Computed values

- GaP:Se (F-43m, [Se] = 1.5×10²¹ cm⁻³, 6.25% of the P sublattice), periodic neutral impurities, r2SCAN lattice of the undoped host, spin-orbit coupling neglected: r²SCAN (remark: not checked against measurements) theoretical host E_g without dopants 1.848 eV
- GaAlAs2 (P-4m2) doped with magnesium to 3.4×10²⁰ cm⁻³ (3.12% of the aluminum sites), non-SOC calculation, ordered alloy host at its undoped r2SCAN lattice constants, periodic neutral impurity array: LAK on r2SCAN geometries (remark: not checked against measurements) theoretical host E_g without dopants 1.812 eV
- Se-doped SnO2 (P42/mnm, 1.04% of O sites substituted, 5.7×10²⁰ cm⁻³), neutral dopant superlattice, lattice fixed at the undoped r2SCAN value, C_s site, without SOC: LAK on r2SCAN geometries (remark: not checked against measurements) theoretical host E_g without dopants 2.185 eV
- α-Ga2O3:In (R-3c) with In_Ga on 6.25% of Ga sites, 2.6×10²¹ cm⁻³, periodic neutral impurities, r2SCAN lattice of the undoped host, spin-orbit coupling neglected: r²SCAN (remark: not checked against measurements) theoretical host E_g without dopants 3.513 eV, theoretical HOMO–LUMO gap of the doped supercell over the sampled k-points 3.510 eV
- Ge (Fd-3m) with Ti on 1.56% of the Ge sites (6.8×10²⁰ cm⁻³), periodic array of neutral dopants, at the undoped r2SCAN lattice, no spin-orbit coupling, conduction band edge taken at L: HSE06 on r2SCAN geometries (remark: not checked against measurements; the band edge that is followed isn't the host's outermost in this method) theoretical host E_g without dopants 0.734 eV
- Mn-substituted 3C-SiC (F-43m) at a doping level of 1.5×10²¹ atoms/cm³ (3.12% of C lattice positions), neutral dopant superlattice, lattice fixed at the undoped r2SCAN value, C_s site, without SOC: HSE06 on r2SCAN geometries (remark: not checked against measurements) theoretical host E_g without dopants 2.223 eV
- GaN (P63mc) with Hg on 1.39% of the Ga sites (6.1×10²⁰ cm⁻³), periodic array of neutral dopants, at the undoped r2SCAN lattice, no spin-orbit coupling: LAK on r2SCAN geometries (remark: not checked against measurements) theoretical host E_g without dopants 2.699 eV
- 2H-WSe2 (P63/mmc) with Ti on 4.17% of the W sites (6.7×10²⁰ cm⁻³), bulk layered crystal, periodic array of neutral dopants, at the undoped r2SCAN+rVV10 lattice, no spin-orbit coupling: LAK on r2SCAN+rVV10 geometries (remark: not checked against measurements) theoretical host E_g without dopants 1.201 eV
- 2H-MoSe2 (P63/mmc) with S on 1% of the Se sites (3.2×10²⁰ cm⁻³), bulk layered crystal, periodic array of neutral dopants, at the undoped r2SCAN+rVV10 lattice, no spin-orbit coupling: TASK on r2SCAN+rVV10 geometries (remark: not checked against measurements) theoretical host E_g without dopants 1.223 eV, theoretical HOMO–LUMO gap of the doped supercell over the sampled k-points 1.224 eV
- cubic BN (F-43m) containing 5.3×10²¹ cm⁻³ substitutional Zn on B sites (6.25% site fraction), periodic neutral impurities, r2SCAN lattice of the undoped host, spin-orbit coupling neglected: TASK on r2SCAN geometries (remark: not checked against measurements) theoretical host E_g without dopants 5.445 eV
- titanium-doped β-Ga2O3 (C2/m) at a doping level of 6.3×10²⁰ cm⁻³ (1.67% of the gallium sites), periodic supercell, dopant charge state q = 0, site next to 6 O, undoped r2SCAN cell parameters, SOC not included: TASK on r2SCAN geometries (remark: not checked against measurements) theoretical host E_g without dopants 4.060 eV
- ZnTe:As (F-43m, [As] = 1.1×10²¹ cm⁻³, 6.25% of the Te sublattice), ordered doping with neutral centers, lattice parameters constrained to undoped r2SCAN+rVV10 values, excluding spin-orbit coupling: LAK on r2SCAN geometries (remark: not checked against measurements) theoretical host E_g without dopants 2.134 eV
- 2H-MoS2 (P63/mmc) substitutionally doped with germanium to 7.7×10²⁰ cm⁻³ (2.08% of the sulfur sites), ordered uncharged dopants in a bulk layered crystal, r2SCAN+rVV10-optimized lattice of the undoped material, spin-orbit effects ignored: TASK on r2SCAN+rVV10 geometries (remark: not checked against measurements; the band edge that is followed isn't the host's outermost in this method) theoretical host E_g without dopants 1.226 eV
- 2H-WSe2 (P63/mmc) with V on 12.5% of the W sites (2.0×10²¹ cm⁻³), bulk layered crystal, periodic array of neutral dopants, at the undoped r2SCAN+rVV10 lattice, no spin-orbit coupling: HSE06 on r2SCAN+rVV10 geometries (remark: not checked against measurements) theoretical host E_g without dopants 1.496 eV, theoretical HOMO–LUMO gap of the doped supercell over the sampled k-points 0.246 eV
- heavily doped InSb (F-43m) with 3.12% substitution of In by Cd ([Cd] = 4.5×10²⁰ cm⁻³), ordered doping with neutral centers, lattice parameters constrained to undoped r2SCAN+rVV10 values, excluding spin-orbit coupling: LAK on r2SCAN geometries (remark: not checked against measurements) theoretical host E_g without dopants 0.346 eV
- AlAs:Si (F-43m, [Si] = 1.4×10²¹ cm⁻³, 6.25% of the As sublattice), periodic neutral impurities, r2SCAN lattice of the undoped host, spin-orbit coupling neglected: r²SCAN (remark: not checked against measurements) theoretical host E_g without dopants 1.807 eV